Computed values

r²SCAN run on chalcopyrite In0.5Ga0.5Sb finished: formation energy = -0.23 eV/atom
DFT-LDA run on ordered Ta0.5Nb0.5 (space group R-3m) finished: formation energy = 0.16 eV/atom
r²SCAN run on La3RhAg2In3 (space group P-62m) finished: formation energy = -0.60 eV/atom
DFT-LDA run on Zr3Se4Te2 (space group C2/m), sheet, 1 layer (remark: doubtful: it includes the strain energy of another functional's geometry) finished: formation energy = -1.16 eV/atom
HSE run on TiRu3RhAl3 (space group P4mm) (remark: doubtful: it includes the strain energy of another functional's geometry) finished: formation energy = -1.01 eV/atom
TM run on Ca2GaGeAs (space group P2_1/m) (remark: doubtful: it includes the strain energy of another functional's geometry) finished: formation energy = -0.69 eV/atom
HSE run on CdSnPSb (space group Cc) finished: formation energy = -0.11 eV/atom
GGA-PBEsol run on Ca3PdAl3Ge2 (space group P-62m) finished: formation energy = -0.68 eV/atom